Computed values

formula; space group; case; functional; remark; result
CdSnPSb; #24; point defect Si_Sn, substitution level 1/8; HSE12+SOC; -; "calculated largest Eg near the Fermi energy 0.560 eV; calculated E_gap (HOMO-LUMO) 0.560 eV"
Mg2VO3; C2/m; neutral V-on-Mg antisite, 48-atom cell; r2SCAN; doubtful: the run may have ended in a false, metastable or unconverged electronic or spin state; total spin magnetic moment of the cell 1 μ_B
TiBiAl2O6; #146; point defect Ru_Ti, substitution level 1/4; r2SCAN; doubtful; density of electronic states g(E) within roughly 0.4 eV on either side of the Fermi level 0.210 states/eV per atom
SnTiNb2S8; #8; two-dimensional (2D) nanosheet, 1L; rVV10; -; density of electronic states g(E) within roughly 0.2 eV on either side of the Fermi level 0.453 states/eV per atom
MnRu3(100) slab; #59; thickness t = 8.3 Å; PBEsol; -; surface energy γ 2.9 J/m2
ScSnTe(101) slab; #129; thickness t = 11.1 Å; r2SCAN; -; "average nearest-neighbor distance 2.913 angstrom; film thickness (nucleus to nucleus) 10.49 angstrom; separation of the closest pair of atoms 2.860 angstrom"
Pd3Cu2In; #12; point defect Mg_In, substitution level 1/6; r2SCAN; -; "lattice parameter a 4.179 angstrom; lattice parameter b 12.54 angstrom; c-axis lattice parameter 6.618 angstrom; average nearest-neighbor distance at the 14-coordinate dopant site 2.874 angstrom; per-atom volume change ΔV/V0 -0.691 %"
Zr2TaC2N; P3m1; B substituting for C (next to 3 Ta and 3 Zr), 1 in 8; SCAN; doubtful: it includes the strain energy of another functional's geometry; substitution energy 0.5 eV
FrNa2AsS4(100) slab; #121; thickness t = 14.4 Å; r2SCAN+D3(BJ); -; IP 5.8 eV
In8N4P2SbAs; #8; -; SOGGA11; doubtful: it includes the strain energy of another functional's geometry; formation enthalpy 0.3 eV atom⁻¹
Ru4Ni(001) slab; #71; thickness t = 6.5 Å; r2SCAN; -; surface energy γ 2.8 J/m2
CsZn4P3; #123; -; CAM-B3LYP; -; "calculated largest Eg near the Fermi energy 3.392 eV; calculated E_gap (HOMO-LUMO) 3.392 eV"
TlGaO2; #46; neutral point defect Ar_i, periodic cell with 32 atoms; r2SCAN; -; maximum change in position of a host atom 1.561 angstrom
In2BSb3; I-4m2; Bi substituting for Sb (next to 2 B), 1 in 15; v2-sregTM; -; density of electronic states g(E) within roughly 0.4 eV on either side of the Fermi level 0.161 states/eV per atom
Hf3SSe2Te3; -; two-dimensional (2D) nanosheet; r2SCAN; -; conduction band minimum below the vacuum level 4.7 eV
SrCaNCl; R3m; -; HSE06; -; electron band mass 0.56 m0